Computed values

| compound | symmetry | method | result |
|---|---|---|---|
| CaMnTeO<sub>6</sub> | P312 | r2SCAN+U | electron mass (in the ab plane) 7.4 m_e; electron mass (along c) 6.2 m_e |
| Ba<sub>2</sub>ScWO<sub>6</sub> | R-3m | r2SCAN+U | electron mass (in the ab plane) 0.85 m_e; electron mass (along c) 0.76 m_e |
| Fr2RaAm2O7 | I4/mmm | r2SCAN | electron mass (in the ab plane) 2.6 m_e |
| C<sub>13</sub>H<sub>18</sub>O<sub>2</sub> | P-1 | r2SCAN+rVV10 | electron mass (at 2° from a) 1.6 m_e; electron mass (at 3° from c) 4.2 m_e; electron mass (at 3° from the normal to the ac plane) 26 m_e |
| Cu2MgIn2S5 | Cm | r2SCAN | electron mass (along b) 0.15 m_e; electron mass (at 15° from c) 0.15 m_e; electron mass (at 15° from the normal to the bc plane) 0.18 m_e |
| K<sub>2</sub>Mo<sub>2</sub>O<sub>7</sub> | C2/m | r2SCAN | electron mass (at 20° from [10−1]) 5.7 m_e; electron mass (along [101]) 7.6 m_e; electron mass (along b) 38 m_e |
| C<sub>2</sub>H<sub>4</sub>LiNaO<sub>5</sub> | P-1 | r2SCAN+rVV10 | electron mass (at 6° from a) 1.4 m_e; electron mass (at 5° from b) 11 m_e |
| AgTeS<sub>2</sub>O<sub>8</sub> | C2/m | r2SCAN+rVV10 | electron mass (at 3° from a) 4.7 m_e; electron mass (along b) 11 m_e |
| C30H14CuF8O4 | P-1 | r2SCAN+rVV10 | electron mass (along [1−10]) 17 m_e |
| LaAcH<sub>6</sub> | R-3m | r2SCAN | electron mass (in the ab plane) 0.58 m_e; electron mass (along c) 1.8 m_e |
| Rb2KF3 | Immm | r2SCAN | electron mass (along a) 0.50 m_e; electron mass (along b) 0.51 m_e; electron mass (along c) 0.51 m_e |
| Zr11VO24 | Pmm2 | r2SCAN+U | electron mass (along a) 2.5 m_e; electron mass (along c) 9.2 m_e |
| CaMg2N2 | P-3m1 | r2SCAN | electron mass (in the ab plane) 0.29 m_e; electron mass (along c) 0.22 m_e |
| Ti2FePdBi2 | I-42d | r2SCAN | electron mass (in the ab plane) 1.7 m_e; electron mass (along c) 4.0 m_e |
| TlCu(SeO<sub>4</sub>)(OH) | P2<sub>1</sub>/m | r2SCAN | electron mass (along b) 2.0 m_e; electron mass (at 4° from [101]) 16 m_e; electron mass (at 27° from a) 45 m_e |
| (H<sub>3</sub>O)K(HSO<sub>4</sub>)<sub>2</sub> | P2<sub>1</sub>/c | r2SCAN | electron mass (along b) 0.56 m_e; electron mass (at 8° from c) 0.58 m_e; electron mass (at 8° from the normal to the bc plane) 0.59 m_e |
| MgZn2N2 | P-3m1 | r2SCAN | electron mass (in the ab plane) 0.12 m_e; electron mass (along c) 0.11 m_e |
| BaSrCd<sub>2</sub>O<sub>2</sub>S<sub>2</sub> | P3m1 | r2SCAN | electron mass (in the ab plane) 0.24 m_e; electron mass (along c) 0.40 m_e |
| PuTh3Sr3N8 | R-3m | r2SCAN | electron mass (in the ab plane) 4.5 m_e; electron mass (along c) 26 m_e |
| Ba3SrU2O9 | C2 | r2SCAN+U | electron mass (along a) 4.8 m_e; electron mass (along b) 4.8 m_e |
| NaTl<sub>3</sub>Mn<sub>2</sub>Cl<sub>8</sub> | P-3m1 | r2SCAN+U+rVV10 | electron mass (in the ab plane) 1.6 m_e; electron mass (along c) 0.77 m_e |
| Mn<sub>5</sub>O<sub>8</sub> | C2/m | r2SCAN+U | electron mass (at 13° from the normal to the ab plane) 1.4 m_e; electron mass (along b) 1.9 m_e; electron mass (at 13° from a) 3.8 m_e |
| jarlite-type Na<sub>2</sub>Sr<sub>7</sub>Al<sub>6</sub>F<sub>34</sub> | - | r2SCAN | electron mass (at 10° from c) 0.53 m_e; electron mass (along b) 0.55 m_e; electron mass (at 10° from the normal to the bc plane) 0.56 m_e |
| K4GeO4 | P-1 | r2SCAN | electron mass (at 20° from [1−10]) 0.46 m_e; electron mass (at 17° from the normal to the ab plane) 0.47 m_e; electron mass (at 13° from [110]) 0.48 m_e |
| Ag<sub>3</sub>ScCl<sub>6</sub> | R-3 | r2SCAN | electron mass (in the ab plane) 2.4 m_e; electron mass (along c) 25 m_e |
| MgTiF<sub>6</sub> | R-3 | r2SCAN | electron mass (in the ab plane) 31 m_e; electron mass (along c) 23 m_e |
| AgTa<sub>3</sub>O<sub>8</sub> | Ibam | r2SCAN | electron mass (along a) 0.54 m_e; electron mass (along c) 1.7 m_e; electron mass (along b) 4.6 m_e |
| Sr<sub>3</sub>TeO<sub>6</sub> | P2<sub>1</sub>/c | r2SCAN | electron mass (along b) 0.47 m_e; electron mass (at 13° from a) 0.51 m_e; electron mass (at 13° from the normal to the ab plane) 0.53 m_e |
| C<sub>13</sub>H<sub>17</sub>ClN<sub>4</sub>O | P-1 | r2SCAN+rVV10 | electron mass (at 9° from the normal to the ac plane) 6.2 m_e; electron mass (at 8° from a) 13 m_e |
| Cu<sub>5</sub>Cr<sub>2</sub>O<sub>2</sub>(PO<sub>4</sub>)<sub>4</sub> | C2 | r2SCAN+U | electron mass (along c) 36 m_e |
| Na2BaCuF8 | P-1 | r2SCAN | electron mass (along a) 3.9 m_e |
| Rb<sub>4</sub>BiNp<sub>3</sub>Te<sub>8</sub> | R-3m | r2SCAN+rVV10 | electron mass (in the ab plane) 0.57 m_e; electron mass (along c) 1.0 m_e |